When ZnInAl₃As₄Se (R3m, #160) is calculated with HSE06 hybrid DFT, the net magnetic moment is 0.00 μB per atom.